First-principles data

A C atom (in CH3AlCl; bonded to 3 H and Al) of the adsorbed product of the step O-H* + AlMe2Cl → O-AlMeCl* + CH4 on hydroxylated α-Al2O3(0001), with 15.3 bridging OH per nm² (coverage 0.73 per nm²) was studied in PBEsol ΔSCF on r²SCAN+rVV10 geometries (remark: not checked against measurements; the product may have lower forms), where its core-level C 1s binding-energy shift (relative to C bonded to 3 H and Al in gaseous AlMe2Cl) equals -2.66 eV. Within r²SCAN ΔSCF on r²SCAN+rVV10 geometries, a C atom (in a molecule with no bond to the surface; bonded to 3 H and Si; one of 3 alike) of intact adsorbed SiMe3(NMe2) on amorphous SiO₂ bearing 4.1 OH groups per square nanometer (adsorbed at a surface density of 0.69 × 10¹⁴ per cm²) (remark: not checked against measurements; one small patch, and a learned potential made the glass; the surface is metastable, as it has a lower form) is found to have a core-level C 1s binding-energy shift (relative to C bonded to 3 H and Si in gaseous SiMe3(NMe2)) of -0.27 eV, an initial-state part of the C 1s shift (relative to C bonded to 3 H and Si in gaseous SiMe3(NMe2)) of 0.44 eV and a final-state (screening) part of the C 1s shift (relative to C bonded to 3 H and Si in gaseous SiMe3(NMe2)) of -0.71 eV. A C atom (in C2H3O2; bonded to 2 O and C) of reacted acetic acid (split into C2H3O2 (on Hf) and H (on N)) on HfO₂(001) (monoclinic, aminated, 3.8 bridging NH₂ + 3.8 bridging OH per nm²) (adsorbed at a surface density of 0.95 × 10¹⁴ per cm²) was studied in r²SCAN ΔSCF on r²SCAN+rVV10 geometries (remark: not checked against measurements; the surface is metastable, as it has a lower form; other products may be lower; less sure, as electrons probably drifted into a level that the hole pulls down), where its core-level C 1s binding-energy shift (relative to C bonded to 2 O and C in gaseous AcOH) equals -2.10 eV and its final-state (screening) part of the C 1s shift (relative to C bonded to 2 O and C in gaseous AcOH) equals -1.77 eV. A C atom (bonded to 3 H and C; one of 2 alike) of intact adsorbed AlMe2(OiPr) on O(2×1)/Mo(110) with threefold-hollow adsorption at θ_O = 0.5 (adsorbed at a surface density of 0.89 × 10¹⁴ per cm²) was studied in RPBE ΔSCF on r²SCAN+rVV10 geometries (remark: not checked against measurements; at best metastable, as a reacted form is lower), where its core-level C 1s binding-energy shift (relative to C bonded to 3 H and C in gaseous AlMe2(OiPr), after adding the adsorbate-free surface's work function) equals -0.82 eV. Within HSE06 ΔSCF on r²SCAN+rVV10 geometries, a C atom (in C2H4; bonded to 2 H and C, and to Si of the surface) of reacted C2H4 (inserted into a surface Si-N bond) on amorphous Si₃N₄ surface with 4.3 NH₂ and 4.3 NH groups per nm² (adsorbed at a surface density of 0.86 × 10¹⁴ per cm²) (remark: not checked against measurements; one small patch, and a learned potential made the glass; the surface is metastable, as it has a lower form; other products may be lower) is found to have a core-level C 1s binding-energy shift (relative to C bonded to 2 H and C in gaseous C2H4) of -2.88 eV. Within r²SCAN ΔSCF on r²SCAN+rVV10 geometries, a C atom (bonded to 3 H and N; one of 6 alike) of intact adsorbed HfCp(NMe2)3 on clean Ru(0001) (adsorbed at a surface density of 0.99 × 10¹⁴ per cm²) (remark: not checked against measurements) is found to have a core-level C 1s binding-energy shift (relative to C bonded to 3 H and N in gaseous HfCp(NMe2)3, after adding the adsorbate-free surface's work function) of 0.04 eV, an initial-state part of the C 1s shift (relative to C bonded to 3 H and N in gaseous HfCp(NMe2)3, after adding the adsorbate-free surface's work function) of 2.61 eV and a final-state (screening) part of the C 1s shift (relative to C bonded to 3 H and N in gaseous HfCp(NMe2)3, after adding the adsorbate-free surface's work function) of -2.57 eV. As on Si's site next to interstitial C in diamond cubic Si (space group Fd-3m) (charge +1, atom: C with 3 Si at 1.74 to 1.82 Å, part of the defect) was studied in PBEsol ΔSCF on r²SCAN geometries (remark: such values missed their lab check; one k-point can split like atoms by about 0.3 eV), where its core-level C 1s binding-energy shift (relative to C on Si's site at charge 0) equals -1.92 eV.